Computed values

WSe2, Se PKA, polytype 2H, knock-on atom with 3 bonds to W, 150-atom box at 0 K, r2SCAN+rVV10 cell parameters, knock-on direction roughly 3° from [000-1] and 128° away from heading toward a bonded neighbor, W atom 4.9 Å ahead lying 0.2 Å off the launch axis by r²SCAN molecular dynamics => greatest kinetic energy of any other atom (after a recoil of 51.4 eV) 22.7 eV